DFT results

According to HISS, a twofold-coordinated N with a dangling bond (bonded to two Si) near Si$_3$N$_4$/GaN interfaces on polar GaN faces (2.4 Å into the amorphous Si3N4 from interface 2, the N face, (000-1), of GaN against Si3N4, total charge +1, reaction: N-H + H on an anion → bare N + H2) (remark: one path at one site in one model; HSE06 and r2SCAN have different tops; not checked against measurements) has a ΔE of the transition state vs. lone neutral DB, free H$_2$ and one hole at E$_{VBM}$(GaN) of -0.62 eV.